compound, symmetry, case, theory, remark, q_min (lowest stable charge state) [e]
BiSbTe3, "P2/m, No. 10", "Ni at an interstitial site (Ni_i), ordered alloy", HSE06, a lower state may be missing; a further charge may be stable; this method missed its lab check, 0.00
InAl3As4, P-43m, "interstitial C, an ordered alloy", HSE06, a charge may not be stable; a lower state may be missing; this method missed its lab check, -2
O4SiZr, "I4_1/amd, No. 141", Au at an interstitial site (Au_i), HSE06, a lower state may be missing; the guest may have taken a host atom's site; the carriers may be the host's own; a further charge may be stable; this method missed its lab check, -1
polar orthorhombic HfO2, "Pca2_1, No. 29", Fe at an interstitial site (Fe_i), DD-RSH-CAM, a lower state may be missing; a further charge may be stable; this method missed its lab check, -2
rhombohedral YOF, R-3m, Ca on Y's site, HSE06, a further charge may be stable; not checked against measurements, -1
monoclinic Ga2O3, -, Au at an interstitial site (Au_i), r2SCAN with HSE06 band edges, a lower state may be missing; a charge may not be stable; a further charge may be stable, -1
Al2MgO4 spinel, -, Hf on the Mg site (Hf_Mg), r2SCAN with HSE06 band edges, a further charge may be stable, -1
Al7BN8, "Cm, No. 8", "C on the Al site (C_Al), ordered alloy, Wyckoff position 4b, coordinated by 4 N at an average distance of 1.90 Å", HSE06, this method missed its lab check, -3